Simulation summary

At the PET-OMat-S (machine-learned potential) level, Pt5Ge (Cmmm) shows a bulk modulus B0 of 210 GPa.
According to PBEsol+D3(BJ), Al2TeS4 (C2/m, monoclinic) (+4.5% shear deformation between [010] and [100]) has a calculated min. direct gap of 1.679 eV.
At the BLYP+D3 level, Sr2CaNBi (P4/mmm, tetragonal) shows an average volume per atom of 26.9 Å³/atom.
At the SevenNet-0 (machine-learned potential) level, CoMo2Ru3 (P-6m2, hexagonal) shows a formation energy of 0.05 eV/atom.